Task: estimate the r2SCAN result for LaPd<sub>2</sub>Au (space group P4/mmm).
Answer: maximum ρλ over the transport axes 25.7 ×10⁻¹⁶ Ω m²

Task: estimate the r2SCAN result for HfV<sub>2</sub>Ni<sub>9</sub> (space group P4/mmm).
Answer: maximum ρλ over the transport axes 60.8 ×10⁻¹⁶ Ω m²

Q: What does r²SCAN+rVV10 give for GeTaSe4 (space group C2/m)?
A: The maximum ρλ over the transport axes is 105 ×10⁻¹⁶ Ω m².

Task: estimate the r2SCAN result for Ti2NiZn (space group P4mm).
Answer: maximum ρλ over the transport axes 19.7 ×10⁻¹⁶ Ω m²

Q: What does r2SCAN give for Mg<sub>4</sub>RhCu (space group P4/mmm)?
A: The maximum ρλ over the transport axes is 15.6 ×10⁻¹⁶ Ω m².

Task: estimate the r2SCAN result for LaMgSn (space group Pnma).
Answer: maximum ρλ over the transport axes 49.7 ×10⁻¹⁶ Ω m² and spin polarization of the current 25 %

Task: estimate the r2SCAN result for MoRu<sub>5</sub> (space group Cm).
Answer: maximum ρλ over the transport axes 9.51 ×10⁻¹⁶ Ω m²

Task: estimate the r2SCAN result for NbIr<sub>8</sub> (space group I4/mmm).
Answer: maximum ρλ over the transport axes 9.82 ×10⁻¹⁶ Ω m²

Q: What does r2SCAN give for Ca<sub>4</sub>Pd<sub>3</sub>Au (space group Pmm2)?
A: The maximum ρλ over the transport axes is 26.0 ×10⁻¹⁶ Ω m².

Q: What does r2SCAN give for Pd<sub>8</sub>Te (space group I4/mmm)?
A: The maximum ρλ over the transport axes is 10.9 ×10⁻¹⁶ Ω m².

Q: What does r2SCAN give for MnFe4SiB2 (space group I4/mcm)?
A: The maximum ρλ over the transport axes is 13.7 ×10⁻¹⁶ Ω m² and the spin polarization of the current is 30 %.

Task: estimate the r2SCAN result for BiPtTeO6 (space group P-31c).
Answer: maximum ρλ over the transport axes 37.3 ×10⁻¹⁶ Ω m²

Task: estimate the r2SCAN result for La<sub>2</sub>MgIr<sub>2</sub> (space group C2/c).
Answer: maximum ρλ over the transport axes 49.7 ×10⁻¹⁶ Ω m²

Q: What does r2SCAN give for Th<sub>7</sub>Os<sub>3</sub> (space group P6<sub>3</sub>mc)?
A: The maximum ρλ over the transport axes is 31.7 ×10⁻¹⁶ Ω m².

Q: What does r2SCAN give for MgRu6Si5 (space group Immm)?
A: The maximum ρλ over the transport axes is 16.9 ×10⁻¹⁶ Ω m².

Task: estimate the r2SCAN result for Sc<sub>4</sub>Hf<sub>2</sub>Sn<sub>3</sub>C<sub>3</sub> (space group C2/c).
Answer: maximum ρλ over the transport axes 95.8 ×10⁻¹⁶ Ω m²

Task: estimate the r2SCAN result for YMgZn<sub>5</sub> (space group Pnma).
Answer: maximum ρλ over the transport axes 23.8 ×10⁻¹⁶ Ω m²

Task: estimate the r²SCAN+rVV10 result for Y<sub>10</sub>C<sub>3</sub>Bi<sub>4</sub> (space group I4/mmm).
Answer: maximum ρλ over the transport axes 59.8 ×10⁻¹⁶ Ω m²

Q: What does r2SCAN give for Zr<sub>3</sub>C<sub>2</sub>Sb (space group P6<sub>3</sub>/mmc)?
A: The maximum ρλ over the transport axes is 32.0 ×10⁻¹⁶ Ω m².

Q: What does r2SCAN give for Mg<sub>3</sub>Pd<sub>3</sub>Ga<sub>8</sub> (space group Immm)?
A: The maximum ρλ over the transport axes is 23.0 ×10⁻¹⁶ Ω m².

Q: What does r2SCAN give for Ti<sub>2</sub>W<sub>2</sub>Mn (space group I4/mmm)?
A: The maximum ρλ over the transport axes is 15.5 ×10⁻¹⁶ Ω m² and the spin polarization of the current is -21 %.

Task: estimate the r2SCAN result for Ti<sub>6</sub>Ge<sub>2</sub>Si (space group P-62m).
Answer: maximum ρλ over the transport axes 60.7 ×10⁻¹⁶ Ω m²

Q: What does r2SCAN give for V<sub>2</sub>Co<sub>3</sub>Si (space group P6<sub>3</sub>/mmc)?
A: The maximum ρλ over the transport axes is 29.6 ×10⁻¹⁶ Ω m².

Task: estimate the r2SCAN result for SrY<sub>2</sub>In<sub>3</sub> (space group P4/mmm).
Answer: maximum ρλ over the transport axes 48.4 ×10⁻¹⁶ Ω m²